Relaxed structures from a DFT study of these cases:
- Mg on Ga's site with added H near the interface of pseudomorphic Al0.25Ga0.75N on GaN(0001)
- Mg on Ga's site near the interface of pseudomorphic Al0.25Ga0.75N on GaN(0001)

They can include metastable forms and reference structures, such as a clean host or a free molecule. Learned potentials proposed many of the starting structures, and made any amorphous part.

A periodic cell (Al20Ga139HMgN160, charge +1, net moment 1 μB), relaxed in r2SCAN:
321
Lattice="12.7344 0 0 0 11.0283 0 0 0 25.7721" pbc="T T T"
N 0.003 1.838 0.715
N 3.181 1.836 0.67
N 6.37 1.84 0.707
N 9.55 1.838 0.663
N 1.59 4.593 0.705
N 4.779 4.592 0.707
N 7.958 4.593 0.71
N 11.143 4.592 0.708
N 6.37 7.35 0.662
N -0.001 7.354 0.67
N 3.185 7.356 0.715
N 9.549 7.352 0.707
N 1.594 10.107 0.717
N 4.772 10.105 0.715
N 7.961 10.108 0.707
N 11.144 10.105 0.715
Ga 1.598 0.917 1.343
Ga 4.774 0.922 1.324
Ga 7.965 0.921 1.33
Ga 11.136 0.922 1.325
Ga 0.001 3.677 1.338
Ga 3.185 3.672 1.326
Ga 6.369 3.675 1.342
Ga 9.551 3.669 1.331
Ga 1.588 6.433 1.325
Ga 4.785 6.434 1.326
Ga 7.955 6.434 1.332
Ga 11.145 6.434 1.327
Ga 0.005 9.185 1.343
Ga 6.371 9.181 1.326
Ga 9.55 9.187 1.338
Ga 3.181 9.191 1.354
N 1.593 0.913 3.31
N 4.779 0.923 3.278
N 7.961 0.918 3.287
N 11.134 0.922 3.28
N 3.184 3.679 3.282
N 6.369 3.675 3.295
N 9.548 3.672 3.288
N 12.732 3.681 3.29
N 1.589 6.427 3.279
N 4.784 6.431 3.282
N 7.957 6.433 3.29
N 11.138 6.431 3.283
N 0.006 9.19 3.31
N 3.178 9.192 3.317
N 6.372 9.184 3.281
N 9.547 9.186 3.289
Ga 3.194 1.845 3.913
Ga 6.369 1.837 3.926
Ga 9.547 1.838 3.93
Ga 12.722 1.843 3.911
Ga 1.591 4.592 3.926
Ga 4.777 4.594 3.923
Ga 7.959 4.595 3.928
Ga 11.137 4.595 3.924
Ga 3.184 7.336 3.909
Ga 12.731 7.338 3.914
Ga 6.367 7.351 3.93
Ga 9.548 7.351 3.927
Ga 4.788 10.115 3.908
Ga 7.957 10.109 3.923
Ga 11.131 10.114 3.911
Ga 1.59 10.109 3.974
N 6.373 1.837 5.881
N 9.549 1.837 5.883
N 3.21 1.858 5.859
N 12.71 1.857 5.858
N 1.593 4.589 5.882
N 4.786 4.591 5.877
N 7.96 4.595 5.883
N 11.133 4.592 5.878
N 3.193 7.315 5.856
N 12.728 7.318 5.86
N 6.37 7.353 5.884
N 9.55 7.353 5.883
N 4.809 10.12 5.855
N 7.962 10.112 5.877
N 11.116 10.119 5.858
N 1.595 10.107 5.984
Ga 4.783 0.92 6.522
Ga 7.962 0.918 6.525
Ga 11.141 0.92 6.524
Ga 1.594 1.019 6.481
Ga 3.195 3.688 6.527
Ga 6.374 3.672 6.525
Ga 9.549 3.672 6.526
Ga 12.726 3.687 6.527
Ga 1.594 6.427 6.523
Ga 4.79 6.419 6.527
Ga 7.962 6.431 6.526
Ga 11.133 6.42 6.528
Ga 3.278 9.135 6.474
Ga 12.651 9.138 6.483
Ga 6.385 9.191 6.527
Ga 9.541 9.19 6.528
N 1.591 1.048 8.42
N 3.309 9.116 8.414
N 12.627 9.127 8.422
Mg 1.605 10.104 8.358
N 4.773 0.918 8.474
N 7.958 0.918 8.477
N 11.144 0.917 8.476
N 3.196 3.696 8.477
N 6.372 3.669 8.479
N 9.545 3.669 8.477
N 12.72 3.694 8.48
N 1.59 6.437 8.474
N 4.792 6.415 8.476
N 7.959 6.429 8.477
N 11.126 6.416 8.478
N 6.388 9.191 8.476
N 9.535 9.192 8.48
Ga 0.004 1.846 9.114
Ga 3.174 1.849 9.111
Ga 6.364 1.832 9.12
Ga 9.55 1.833 9.118
Ga 1.59 4.598 9.115
Ga 4.783 4.593 9.123
Ga 7.958 4.593 9.121
Ga 11.127 4.593 9.123
Ga 3.195 7.346 9.111
Ga 6.367 7.354 9.115
Ga 9.546 7.353 9.118
Ga 12.718 7.353 9.111
Ga 4.781 10.1 9.111
Ga 7.958 10.113 9.124
Ga 11.141 10.1 9.115
H 1.497 10.151 10.297
N 3.181 1.841 11.069
N 6.364 1.833 11.073
N 9.55 1.836 11.069
N 12.731 1.839 11.075
N 1.591 4.598 11.072
N 4.776 4.595 11.075
N 7.959 4.595 11.074
N 11.133 4.595 11.076
N 3.183 7.347 11.07
N 6.366 7.354 11.067
N 9.547 7.351 11.073
N 12.728 7.351 11.07
N 4.776 10.111 11.071
N 7.953 10.114 11.076
N 11.14 10.11 11.076
N 1.575 10.116 11.299
Ga 4.771 0.92 11.719
Ga 7.959 0.921 11.72
Ga 11.14 0.92 11.72
Ga 3.185 3.681 11.718
Ga 6.368 3.673 11.709
Ga 9.547 3.671 11.72
Ga 12.729 3.683 11.707
Ga 1.588 6.435 11.718
Ga 4.78 6.43 11.717
Ga 7.955 6.433 11.717
Ga 11.136 6.429 11.719
Ga 3.227 9.163 11.737
Ga 6.369 9.189 11.718
Ga 9.542 9.191 11.708
Ga 1.59 0.986 11.77
Ga 12.674 9.155 11.773
N 1.619 0.949 13.707
N 4.74 0.937 13.677
N 7.987 0.937 13.676
N 11.11 0.937 13.678
N 3.182 3.642 13.675
N 9.547 3.639 13.676
N 6.365 3.675 13.652
N 12.731 3.678 13.652
N 1.557 6.452 13.676
N 4.804 6.452 13.674
N 7.925 6.451 13.673
N 11.169 6.45 13.676
N 12.72 9.149 13.71
N 3.185 9.187 13.67
N 6.364 9.155 13.675
N 9.546 9.191 13.653
Al 3.187 1.844 14.297
Ga 6.365 1.838 14.296
Al 9.547 1.838 14.284
Ga 12.724 1.845 14.311
Ga 1.589 4.595 14.297
Ga 4.775 4.596 14.296
Ga 7.956 4.595 14.295
Ga 11.138 4.595 14.297
Ga 3.181 7.347 14.305
Al 12.729 7.344 14.298
Al 6.365 7.352 14.282
Ga 9.546 7.352 14.297
Ga 1.588 10.11 14.307
Ga 4.776 10.111 14.305
Ga 7.955 10.109 14.297
Ga 11.13 10.112 14.311
N 3.185 1.84 16.184
N 9.548 1.838 16.175
N 6.365 1.873 16.249
N 4.805 4.578 16.249
N 7.926 4.577 16.249
N 12.732 7.348 16.185
N 6.365 7.353 16.174
N 9.548 7.388 16.25
N 7.987 10.091 16.25
N 12.729 1.875 16.259
N 1.559 4.576 16.251
N 11.171 4.577 16.25
N 3.181 7.386 16.255
N 1.62 10.091 16.256
N 4.743 10.092 16.255
N 11.107 10.093 16.259
Ga 1.596 0.924 16.859
Ga 4.769 0.923 16.861
Ga 7.963 0.922 16.856
Ga 11.132 0.924 16.862
Ga 3.182 3.671 16.859
Al 6.365 3.676 16.851
Ga 9.548 3.668 16.855
Al 12.732 3.678 16.855
Ga 1.584 6.434 16.861
Ga 4.781 6.436 16.857
Ga 7.95 6.436 16.855
Ga 11.144 6.435 16.859
Al 3.182 9.19 16.855
Ga 6.366 9.182 16.858
Al 9.546 9.189 16.855
Ga 12.731 9.182 16.86
N 6.365 3.676 18.741
N 12.733 3.677 18.745
N 3.182 9.19 18.744
N 9.548 9.189 18.744
N 1.623 0.938 18.814
N 4.741 0.938 18.814
N 7.99 0.938 18.811
N 11.107 0.938 18.815
N 3.182 3.639 18.814
N 9.549 3.637 18.811
N 1.557 6.451 18.815
N 4.807 6.452 18.812
N 7.924 6.452 18.81
N 11.173 6.452 18.813
N 6.365 9.151 18.812
N 12.732 9.152 18.814
Al 3.182 1.838 19.415
Ga 6.366 1.845 19.415
Al 9.549 1.838 19.415
Ga 12.733 1.845 19.416
Ga 1.585 4.591 19.418
Ga 4.78 4.592 19.415
Ga 7.951 4.591 19.413
Ga 11.146 4.591 19.416
Ga 3.182 7.358 19.416
Al 6.366 7.352 19.414
Ga 9.548 7.358 19.416
Al 12.732 7.352 19.415
Ga 1.596 10.106 19.416
Ga 4.768 10.105 19.416
Ga 7.962 10.106 19.415
Ga 11.135 10.105 19.416
N 3.183 1.837 21.304
N 9.55 1.837 21.303
N -0.001 7.352 21.304
N 6.366 7.352 21.302
N -0.001 1.875 21.374
N 6.366 1.875 21.372
N 1.558 4.576 21.375
N 4.807 4.576 21.373
N 7.925 4.575 21.37
N 11.174 4.575 21.373
N 3.183 7.39 21.374
N 9.55 7.389 21.373
N 1.624 10.09 21.374
N 4.741 10.089 21.374
N 7.991 10.089 21.373
N 11.109 10.089 21.374
Ga 1.597 0.922 21.974
Ga 4.768 0.922 21.974
Ga 7.964 0.922 21.971
Ga 11.136 0.922 21.974
Ga 3.183 3.667 21.973
Al 6.367 3.676 21.972
Ga 9.549 3.668 21.971
Al 12.733 3.675 21.974
Ga 1.584 6.437 21.974
Ga 4.78 6.436 21.972
Ga 7.952 6.436 21.971
Ga 11.148 6.436 21.973
Ga -0.001 9.182 21.974
Al 3.182 9.19 21.975
Ga 6.366 9.182 21.972
Al 9.55 9.19 21.974
N 1.626 0.937 23.933
N 4.739 0.938 23.933
N 7.993 0.939 23.928
N 11.108 0.938 23.933
N 3.183 3.634 23.931
N 9.549 3.635 23.929
N 6.367 3.676 23.866
N 12.733 3.674 23.868
N 1.556 6.454 23.933
N 4.808 6.453 23.931
N 7.923 6.452 23.928
N 11.177 6.453 23.931
N 0 9.15 23.933
N 6.366 9.149 23.931
N 3.182 9.19 23.869
N 9.551 9.19 23.868
Ga 0.001 1.84 24.53
Al 3.181 1.836 24.539
Ga 6.367 1.842 24.525
Al 9.549 1.838 24.535
Ga 1.587 4.592 24.524
Ga 4.779 4.592 24.525
Ga 7.955 4.592 24.526
Ga 11.144 4.592 24.525
Al -0.001 7.353 24.539
Ga 3.183 7.357 24.529
Al 6.367 7.351 24.535
Ga 9.549 7.355 24.525
Ga 1.594 10.106 24.531
Ga 4.77 10.105 24.529
Ga 7.962 10.107 24.525
Ga 11.139 10.105 24.529

A periodic cell (Al20Ga139HMgN160), relaxed in r2SCAN:
321
Lattice="12.7344 0 0 0 11.0283 0 0 0 25.7721" pbc="T T T"
N 0.001 1.841 0.715
N 3.183 1.84 0.665
N 6.37 1.842 0.708
N 9.553 1.839 0.667
N 1.59 4.597 0.71
N 4.779 4.595 0.708
N 7.959 4.595 0.711
N 11.144 4.597 0.713
N 0 7.356 0.671
N 3.183 7.356 0.714
N 6.369 7.353 0.664
N 9.553 7.356 0.715
N 1.594 10.11 0.715
N 4.775 10.109 0.711
N 7.965 10.109 0.712
N 11.145 10.108 0.716
Ga 1.598 0.923 1.339
Ga 4.773 0.924 1.33
Ga 7.965 0.924 1.335
Ga 11.138 0.922 1.339
Ga 0.001 3.679 1.346
Ga 3.184 3.674 1.333
Ga 6.368 3.677 1.346
Ga 9.551 3.671 1.336
Ga 1.586 6.438 1.338
Ga 4.782 6.437 1.333
Ga 7.954 6.437 1.336
Ga 11.149 6.439 1.341
Ga 0.003 9.187 1.345
Ga 6.37 9.185 1.332
Ga 3.185 9.192 1.35
Ga 9.554 9.192 1.352
N 1.597 0.923 3.297
N 4.779 0.924 3.282
N 7.963 0.923 3.289
N 11.141 0.918 3.296
N 0.001 3.68 3.296
N 3.185 3.682 3.286
N 6.37 3.678 3.296
N 9.552 3.675 3.292
N 1.587 6.437 3.295
N 4.781 6.436 3.286
N 7.959 6.435 3.291
N 11.149 6.439 3.299
N 0.008 9.193 3.308
N 3.187 9.193 3.303
N 6.374 9.188 3.286
N 9.558 9.193 3.306
Ga -0.001 1.842 3.925
Ga 3.193 1.846 3.923
Ga 6.37 1.84 3.928
Ga 9.551 1.839 3.933
Ga 1.593 4.597 3.929
Ga 4.778 4.599 3.926
Ga 7.96 4.597 3.928
Ga 11.143 4.596 3.928
Ga 3.187 7.349 3.924
Ga 0.003 7.356 3.944
Ga 6.369 7.354 3.931
Ga 9.55 7.352 3.93
Ga 1.602 10.117 3.943
Ga 4.786 10.115 3.92
Ga 7.961 10.113 3.926
Ga 11.149 10.111 3.941
N 6.373 1.84 5.882
N 9.552 1.837 5.887
N 12.725 1.849 5.872
N 3.202 1.854 5.868
N 1.59 4.597 5.885
N 4.783 4.599 5.878
N 7.96 4.596 5.883
N 11.14 4.598 5.882
N 3.187 7.341 5.871
N 0.001 7.366 5.913
N 6.369 7.355 5.884
N 9.548 7.353 5.885
N 1.616 10.125 5.915
N 4.797 10.119 5.866
N 7.968 10.113 5.879
N 11.16 10.105 5.913
Ga 4.779 0.922 6.518
Ga 7.959 0.919 6.523
Ga 11.146 0.927 6.525
Ga 1.6 0.968 6.516
Ga 3.192 3.686 6.518
Ga 6.368 3.676 6.522
Ga 9.548 3.676 6.52
Ga 12.731 3.682 6.527
Ga 1.6 6.432 6.524
Ga 4.779 6.432 6.525
Ga 7.955 6.431 6.524
Ga 11.132 6.43 6.52
Ga 0.034 9.207 6.511
Ga 3.228 9.175 6.517
Ga 6.377 9.193 6.517
Ga 9.547 9.188 6.52
N 1.596 1.075 8.424
N 3.309 9.122 8.427
N 4.772 0.917 8.475
N 7.954 0.914 8.478
N 11.134 0.923 8.481
N 3.2 3.714 8.47
N 6.367 3.668 8.479
N 9.534 3.666 8.475
N 12.713 3.699 8.482
N 1.588 6.43 8.479
N 4.787 6.419 8.476
N 7.95 6.424 8.477
N 11.096 6.4 8.472
N 12.599 9.111 8.524
N 6.394 9.183 8.469
N 9.511 9.178 8.475
Ga 6.362 1.833 9.116
Ga 9.536 1.841 9.118
Ga 0.003 1.854 9.114
Ga 3.191 1.887 9.103
Ga 1.593 4.588 9.114
Ga 4.787 4.602 9.121
Ga 7.95 4.59 9.118
Ga 11.114 4.574 9.123
Ga 12.69 7.227 9.125
Ga 3.198 7.348 9.112
Ga 9.528 7.343 9.124
Ga 6.363 7.35 9.112
Ga 4.812 10.092 9.105
Ga 7.942 10.111 9.123
Ga 11.028 10.137 9.132
Mg 1.859 10.274 9.074
H 0.342 9.355 9.394
N 3.174 1.835 11.062
N 6.36 1.831 11.073
N 9.54 1.834 11.07
N 12.722 1.836 11.073
N 1.586 4.591 11.071
N 4.769 4.592 11.077
N 7.953 4.592 11.074
N 11.127 4.591 11.078
N 3.177 7.342 11.072
N 6.359 7.35 11.067
N 9.54 7.346 11.077
N 12.719 7.34 11.068
N 1.563 10.098 11.09
N 4.768 10.105 11.068
N 7.946 10.107 11.078
N 11.127 10.106 11.077
Ga 1.579 0.903 11.708
Ga 4.762 0.914 11.706
Ga 7.95 0.917 11.716
Ga 11.134 0.921 11.715
Ga 3.176 3.669 11.713
Ga 6.359 3.671 11.704
Ga 9.539 3.669 11.718
Ga 12.726 3.672 11.702
Ga 1.586 6.429 11.712
Ga 4.768 6.431 11.713
Ga 7.945 6.429 11.715
Ga 11.129 6.426 11.723
Ga 3.158 9.188 11.696
Ga 6.353 9.185 11.716
Ga 9.535 9.184 11.713
Ga 12.729 9.187 11.738
N 12.726 3.674 13.65
N 1.614 0.937 13.675
N 4.736 0.933 13.67
N 7.982 0.933 13.675
N 11.103 0.933 13.675
N 3.176 3.638 13.673
N 9.542 3.636 13.676
N 6.36 3.672 13.651
N 1.552 6.448 13.673
N 4.799 6.448 13.674
N 7.919 6.447 13.675
N 11.163 6.446 13.679
N 12.718 9.146 13.688
N 3.177 9.184 13.651
N 6.359 9.151 13.675
N 9.54 9.186 13.656
Al 3.175 1.835 14.275
Ga 6.357 1.834 14.289
Al 9.543 1.834 14.279
Ga 12.728 1.836 14.29
Ga 1.584 4.592 14.29
Ga 4.768 4.592 14.289
Ga 7.95 4.591 14.292
Ga 11.135 4.589 14.293
Ga 3.176 7.35 14.289
Al 6.358 7.349 14.278
Ga 9.541 7.348 14.295
Al 12.725 7.345 14.284
Ga 1.586 10.107 14.284
Ga 4.765 10.105 14.288
Ga 7.948 10.106 14.293
Ga 11.13 10.107 14.297
N 3.178 1.836 16.17
N 9.544 1.835 16.173
N 6.361 1.871 16.246
N 12.727 1.871 16.247
N 1.554 4.574 16.246
N 4.8 4.575 16.246
N 7.921 4.574 16.248
N 11.167 4.574 16.248
N 6.361 7.35 16.172
N 12.728 7.347 16.175
N 3.177 7.384 16.247
N 9.544 7.385 16.25
N 1.616 10.088 16.244
N 4.738 10.089 16.246
N 7.983 10.089 16.248
N 11.104 10.089 16.251
Ga 1.592 0.919 16.848
Ga 4.762 0.92 16.85
Ga 3.177 3.666 16.849
Al 6.36 3.673 16.846
Al 12.728 3.673 16.847
Al 3.176 9.188 16.844
Al 9.543 9.188 16.849
Ga 7.958 0.92 16.851
Ga 11.13 0.921 16.852
Ga 9.544 3.666 16.852
Ga 1.58 6.433 16.852
Ga 4.775 6.434 16.85
Ga 7.946 6.434 16.852
Ga 11.142 6.433 16.853
Ga 6.359 9.181 16.851
Ga 12.729 9.181 16.85
N 6.362 3.674 18.738
N 12.729 3.674 18.739
N 3.178 9.188 18.737
N 9.546 9.188 18.74
N 1.62 0.936 18.806
N 4.737 0.936 18.807
N 7.987 0.937 18.808
N 11.105 0.936 18.809
N 3.179 3.636 18.807
N 9.546 3.636 18.808
N 1.554 6.45 18.808
N 4.804 6.451 18.807
N 7.921 6.45 18.808
N 11.171 6.45 18.809
N 6.362 9.15 18.808
N 12.729 9.15 18.807
Al 3.179 1.836 19.41
Ga 6.362 1.843 19.411
Al 9.546 1.836 19.411
Ga 12.73 1.843 19.412
Ga 1.582 4.59 19.412
Ga 4.776 4.59 19.411
Ga 7.949 4.59 19.412
Ga 11.144 4.59 19.413
Ga 3.179 7.357 19.411
Al 6.362 7.351 19.411
Ga 9.546 7.357 19.413
Al 12.73 7.351 19.411
Ga 1.593 10.104 19.411
Ga 4.764 10.104 19.411
Ga 7.96 10.104 19.412
Ga 11.133 10.104 19.412
N 3.18 1.837 21.299
N 9.549 1.837 21.3
N 6.365 7.351 21.3
N 12.732 7.352 21.3
N 6.364 1.875 21.369
N 12.732 1.875 21.37
N 1.556 4.575 21.37
N 4.805 4.576 21.369
N 7.924 4.575 21.369
N 11.173 4.576 21.37
N 3.18 7.39 21.369
N 9.548 7.39 21.37
N 1.622 10.09 21.369
N 4.739 10.089 21.369
N 7.99 10.089 21.37
N 11.107 10.089 21.37
Ga 1.595 0.922 21.973
Ga 4.766 0.922 21.972
Ga 7.963 0.922 21.973
Ga 11.134 0.922 21.974
Ga 3.181 3.668 21.972
Al 6.364 3.676 21.973
Ga 9.548 3.668 21.973
Al 12.732 3.675 21.975
Ga 1.582 6.437 21.973
Ga 4.779 6.437 21.972
Ga 7.95 6.436 21.973
Ga 11.147 6.437 21.974
Al 3.18 9.19 21.974
Ga 6.364 9.182 21.973
Al 9.549 9.19 21.975
Ga 12.732 9.182 21.974
N 1.625 0.939 23.93
N 4.739 0.939 23.928
N 7.994 0.939 23.929
N 11.107 0.938 23.931
N 3.182 3.636 23.928
N 9.55 3.636 23.93
N 6.366 3.677 23.864
N 12.733 3.676 23.867
N 1.555 6.455 23.93
N 4.809 6.454 23.929
N 7.924 6.454 23.929
N 11.177 6.454 23.931
N -0.001 9.15 23.931
N 3.182 9.191 23.866
N 6.367 9.151 23.929
N 9.551 9.19 23.868
Ga -0.001 1.842 24.533
Al 3.182 1.839 24.54
Ga 6.367 1.843 24.529
Al 9.551 1.838 24.541
Ga 1.587 4.594 24.53
Ga 4.779 4.593 24.529
Ga 7.954 4.593 24.531
Ga 11.145 4.594 24.532
Al -0.001 7.354 24.543
Ga 3.182 7.357 24.532
Al 6.367 7.353 24.538
Ga 9.55 7.357 24.534
Ga 1.595 10.107 24.534
Ga 4.771 10.107 24.53
Ga 7.963 10.107 24.531
Ga 11.139 10.107 24.534

A periodic cell (Al20Ga139HMgN160), relaxed in r2SCAN:
321
Lattice="12.7344 0 0 0 11.0283 0 0 0 25.7721" pbc="T T T"
N -0.001 1.836 0.713
N 3.182 1.834 0.667
N 6.367 1.837 0.709
N 9.548 1.835 0.664
N 1.589 4.59 0.709
N 4.777 4.59 0.71
N 7.956 4.59 0.711
N 11.142 4.59 0.71
N 3.183 7.348 0.709
N 6.367 7.347 0.664
N 9.549 7.349 0.709
N 12.733 7.346 0.664
N 1.592 10.103 0.711
N 4.774 10.103 0.708
N 7.96 10.105 0.709
N 11.139 10.103 0.708
Ga 1.596 0.915 1.335
Ga 4.772 0.917 1.329
Ga 7.963 0.918 1.334
Ga 11.133 0.917 1.329
Ga 3.183 3.668 1.332
Ga 6.367 3.672 1.347
Ga 9.549 3.666 1.335
Ga 12.733 3.674 1.343
Ga 1.585 6.431 1.333
Ga 4.781 6.431 1.334
Ga 7.953 6.432 1.336
Ga 11.145 6.431 1.334
Ga 3.185 9.184 1.342
Ga 6.367 9.179 1.333
Ga 9.548 9.185 1.345
Ga 12.731 9.178 1.33
N 1.592 0.91 3.298
N 4.777 0.914 3.284
N 7.959 0.915 3.29
N 11.134 0.914 3.284
N 3.183 3.672 3.289
N 6.367 3.67 3.299
N 9.548 3.668 3.291
N 12.732 3.675 3.296
N 1.589 6.426 3.288
N 4.779 6.428 3.288
N 7.956 6.429 3.292
N 11.14 6.428 3.288
N 3.187 9.18 3.292
N 6.368 9.181 3.287
N 9.547 9.184 3.295
N 12.728 9.178 3.285
Ga 3.193 1.836 3.913
Ga 6.368 1.832 3.928
Ga 9.547 1.833 3.931
Ga 12.722 1.835 3.909
Ga 1.591 4.59 3.93
Ga 4.777 4.592 3.927
Ga 7.959 4.591 3.93
Ga 11.137 4.592 3.927
Ga 3.184 7.34 3.926
Ga 6.367 7.348 3.933
Ga 9.549 7.347 3.929
Ga 12.731 7.341 3.929
Ga 1.59 10.084 3.913
Ga 4.779 10.103 3.923
Ga 7.957 10.104 3.927
Ga 11.139 10.103 3.923
N 3.19 1.831 5.871
N 6.367 1.834 5.885
N 9.549 1.834 5.886
N 12.726 1.831 5.87
N 1.591 4.582 5.891
N 4.779 4.588 5.884
N 7.958 4.591 5.886
N 11.136 4.588 5.884
N 3.184 7.334 5.875
N 6.367 7.348 5.886
N 9.549 7.347 5.884
N 12.732 7.334 5.876
N 1.59 10.066 5.877
N 4.782 10.107 5.872
N 7.958 10.105 5.881
N 11.134 10.107 5.872
Ga 1.59 0.873 6.376
Ga 4.78 0.908 6.518
Ga 7.957 0.911 6.52
Ga 11.136 0.908 6.518
Ga 3.193 3.675 6.517
Ga 6.369 3.671 6.525
Ga 9.546 3.671 6.526
Ga 12.722 3.674 6.517
Ga 1.591 6.429 6.525
Ga 4.776 6.428 6.526
Ga 7.958 6.43 6.524
Ga 11.139 6.428 6.526
Ga 3.207 9.166 6.533
Ga 6.369 9.186 6.524
Ga 9.547 9.186 6.524
Ga 12.708 9.167 6.533
H 1.589 2.137 8.061
N 1.59 1.167 8.389
N 3.246 9.175 8.449
N 12.67 9.175 8.447
N 4.801 0.907 8.477
N 7.958 0.913 8.476
N 11.115 0.907 8.477
N 3.191 3.677 8.485
N 6.368 3.671 8.483
N 9.548 3.672 8.481
N 12.725 3.676 8.488
N 1.591 6.436 8.478
N 4.78 6.428 8.478
N 7.958 6.428 8.478
N 11.135 6.428 8.478
N 6.385 9.187 8.476
N 9.531 9.186 8.478
Ga 6.386 1.835 9.123
Ga 9.53 1.836 9.12
Ga 1.592 4.614 9.131
Ga 4.784 4.611 9.121
Ga 7.959 4.596 9.12
Ga 11.129 4.61 9.121
Ga 3.188 7.375 9.108
Ga 6.369 7.352 9.113
Ga 9.547 7.351 9.115
Ga 12.728 7.377 9.106
Ga 4.785 10.083 9.116
Ga 7.957 10.105 9.123
Ga 11.133 10.083 9.116
Mg 1.589 10.15 9.081
Ga 3.311 1.867 9.188
Ga 12.605 1.865 9.191
N 3.194 1.844 11.1
N 6.368 1.838 11.078
N 9.548 1.841 11.072
N 12.722 1.842 11.105
N 1.593 4.601 11.081
N 4.773 4.602 11.076
N 7.96 4.598 11.075
N 11.138 4.602 11.076
N 3.183 7.359 11.071
N 6.367 7.354 11.067
N 9.548 7.352 11.073
N 12.733 7.362 11.066
N 1.588 10.141 11.121
N 4.782 10.113 11.077
N 7.955 10.114 11.079
N 11.138 10.113 11.076
Ga 1.592 0.914 11.739
Ga 4.787 0.91 11.735
Ga 7.959 0.92 11.72
Ga 11.126 0.91 11.734
Ga 3.185 3.69 11.73
Ga 6.366 3.68 11.707
Ga 9.549 3.678 11.718
Ga 12.731 3.692 11.719
Ga 1.589 6.45 11.71
Ga 4.772 6.446 11.712
Ga 7.956 6.437 11.713
Ga 11.146 6.446 11.712
Ga 0.015 9.208 11.709
Ga 3.165 9.21 11.698
Ga 6.365 9.189 11.716
Ga 9.55 9.191 11.705
N 4.745 0.939 13.686
N 7.989 0.94 13.678
N 11.108 0.939 13.686
N 1.621 0.954 13.696
N 3.184 3.647 13.683
N 9.549 3.643 13.676
N 6.366 3.678 13.653
N 12.732 3.683 13.659
N 1.56 6.456 13.673
N 4.806 6.455 13.674
N 7.927 6.453 13.674
N 11.172 6.455 13.674
N 3.187 9.193 13.657
N 6.367 9.157 13.677
N 9.548 9.193 13.653
N 12.729 9.157 13.681
Al 3.184 1.845 14.289
Ga 6.368 1.842 14.297
Al 9.548 1.841 14.285
Ga 12.731 1.845 14.301
Ga 1.59 4.604 14.296
Ga 4.777 4.602 14.294
Ga 7.957 4.598 14.292
Ga 11.139 4.602 14.294
Ga 3.183 7.359 14.29
Al 6.366 7.355 14.278
Ga 9.55 7.355 14.291
Al 12.733 7.358 14.278
Ga 1.591 10.113 14.285
Ga 4.774 10.107 14.296
Ga 7.958 10.11 14.293
Ga 11.142 10.107 14.296
N 3.185 1.842 16.18
N 9.549 1.841 16.177
N 4.806 4.58 16.25
N 7.927 4.579 16.248
N 11.171 4.58 16.25
N -0.001 7.353 16.173
N 3.183 7.389 16.248
N 6.367 7.354 16.172
N 9.549 7.39 16.247
N 1.622 10.094 16.247
N 7.989 10.094 16.249
N 6.367 1.877 16.252
N 12.731 1.878 16.255
N 1.56 4.58 16.251
N 4.745 10.093 16.252
N 11.109 10.093 16.252
Al 6.366 3.679 16.849
Ga 0 9.185 16.85
Al 3.181 9.192 16.846
Al 9.549 9.192 16.849
Ga 1.597 0.924 16.851
Ga 4.769 0.924 16.855
Ga 7.964 0.924 16.854
Ga 11.134 0.924 16.854
Ga 3.183 3.673 16.855
Ga 9.549 3.672 16.853
Al 12.732 3.679 16.85
Ga 1.585 6.44 16.852
Ga 4.78 6.44 16.852
Ga 7.952 6.439 16.851
Ga 11.148 6.44 16.852
Ga 6.366 9.184 16.853
N 6.366 3.677 18.74
N 12.733 3.678 18.741
N 3.182 9.191 18.739
N 9.549 9.19 18.74
N 1.624 0.939 18.809
N 4.742 0.939 18.811
N 7.991 0.939 18.81
N 11.108 0.939 18.81
N 3.183 3.639 18.81
N 9.549 3.639 18.809
N 1.558 6.453 18.809
N 4.808 6.453 18.809
N 7.925 6.452 18.808
N 11.174 6.453 18.809
N -0.001 9.152 18.808
N 6.366 9.152 18.809
Ga -0.001 1.845 19.412
Al 3.182 1.839 19.411
Ga 6.366 1.845 19.413
Al 9.55 1.838 19.412
Ga 1.585 4.593 19.413
Ga 4.78 4.593 19.413
Ga 7.952 4.592 19.412
Ga 11.147 4.593 19.413
Al -0.001 7.353 19.411
Ga 3.183 7.36 19.412
Al 6.366 7.352 19.411
Ga 9.55 7.359 19.412
Ga 1.596 10.107 19.411
Ga 4.768 10.106 19.412
Ga 7.963 10.106 19.412
Ga 11.136 10.106 19.412
N 3.183 1.837 21.3
N 9.55 1.837 21.3
N -0.001 7.351 21.299
N 6.366 7.351 21.299
N -0.001 1.875 21.37
N 6.366 1.875 21.37
N 1.558 4.575 21.37
N 4.807 4.575 21.37
N 7.925 4.575 21.369
N 11.174 4.575 21.37
N 3.183 7.389 21.369
N 9.55 7.389 21.369
N 1.624 10.089 21.369
N 4.741 10.089 21.37
N 7.991 10.089 21.369
N 11.108 10.089 21.37
Ga 1.597 0.921 21.972
Ga 4.768 0.921 21.972
Ga 7.964 0.921 21.972
Ga 11.135 0.921 21.972
Ga 3.183 3.667 21.973
Al 6.366 3.675 21.973
Ga 9.549 3.668 21.972
Al 12.733 3.675 21.973
Ga 1.584 6.436 21.972
Ga 4.781 6.436 21.972
Ga 7.951 6.436 21.972
Ga 11.148 6.436 21.972
Ga -0.001 9.181 21.972
Al 3.182 9.189 21.973
Ga 6.366 9.181 21.972
Al 9.549 9.189 21.973
N 1.625 0.936 23.929
N 4.739 0.937 23.929
N 7.993 0.936 23.928
N 11.107 0.937 23.929
N 3.183 3.633 23.929
N 9.549 3.633 23.928
N 6.366 3.674 23.865
N 12.733 3.673 23.866
N 1.556 6.45 23.928
N 4.809 6.45 23.928
N 7.923 6.45 23.928
N 11.176 6.45 23.928
N -0.001 9.147 23.928
N 6.366 9.147 23.928
N 3.182 9.187 23.865
N 9.549 9.187 23.865
Ga -0.001 1.839 24.53
Al 3.182 1.835 24.54
Ga 6.367 1.84 24.529
Al 9.549 1.836 24.538
Ga 1.587 4.59 24.529
Ga 4.779 4.59 24.529
Ga 7.954 4.59 24.53
Ga 11.144 4.59 24.529
Al -0.001 7.349 24.538
Al 6.367 7.349 24.538
Ga 3.183 7.353 24.529
Ga 9.549 7.353 24.529
Ga 1.594 10.104 24.53
Ga 4.771 10.104 24.528
Ga 7.962 10.104 24.529
Ga 11.137 10.104 24.528
